Calculated properties

## a-In–Ga–Zn–O with cation ratio In:Ga:Zn = 2:3:1, O atom (bonded to 3 In; 1.49 Å from the defect) at interstitial H (charge +1; as a hydroxyl; nearest metals Ga at 2.3 Å, In at 2.6 Å, In at 2.7 Å, In at 2.9 Å and In at 2.9 Å)
r2SCAN meta-GGA results
remark: such values missed their lab check; a learned potential made the glass
¹⁷O quadrupole coupling C_Q (eQV_zz/h): -4.42 MHz
asymmetry parameter η of the electric field gradient tensor: 0.53

## amorphous In-Ga-Zn oxide (In:Ga:Zn = 1:1:4), O atom (bonded to 3 In and 1 Ga; to 2 In and 1 Ga without the defect; 2.43 Å from the defect) at an O vacancy (charge +2; the missing O was bonded to 1 Ga and 3 Zn; nearest metals Ga at 1.8 Å, Zn at 2.0 Å, Zn at 2.3 Å, Zn at 2.5 Å and Ga at 2.9 Å)
HSE06 on r2SCAN geometries results
remark: such values missed their lab check; a learned potential made the glass
¹⁷O quadrupole coupling C_Q (eQV_zz/h): -4.69 MHz

## vapor-phase conversion of Ti(CH3)Cl3 to Ti(CH3CH(CH3)O)(CH3)Cl2 by protonolysis with CH3CH(CH3)OH (byproduct HCl)
transition-state theory with Eckart tunneling on ωB97M-V//ωB97X-D3(BJ) results
remark: this method missed its lab check on rates
log10 of the fraction of collisions leading to reaction at 100 °C (high-pressure limit): -7.5
log10 of the fraction of collisions leading to reaction at 200 °C (high-pressure limit): -7.3
log10 of the fraction of collisions leading to reaction at 300 °C (high-pressure limit): -7.1
log10 of the fraction of collisions leading to reaction at 400 °C (high-pressure limit): -7.0

## gaseous PCl2(NEt2), name: dichloro(diethylamino)phosphine
G0W0@ωB97X-D3(BJ)//ωB97X-D3(BJ) results
IE of occupied level 7, numbered from the top with degenerate levels merged: 13.0 eV
IE of occupied level 8, numbered from the top with degenerate levels merged: 13.0 eV
IE of occupied level 9, numbered from the top with degenerate levels merged: 13.6 eV
IE of occupied level 10, numbered from the top with degenerate levels merged: 14.1 eV
IE of occupied level 11, numbered from the top with degenerate levels merged: 14.1 eV
IE of occupied level 12, numbered from the top with degenerate levels merged: 15.1 eV